{"formula": "cubic cobalt (001)", "sg": "Fm-3m", "case": "thickness t = 12.1 Å", "xc": "SevenNet-l3i5 (machine-learned potential)", "surface formation energy [J m-2]": 2.1, "lab value": "Co (Fm-3m): mean surface energy = 2.282 J/m² (high temperature, near melting point)"}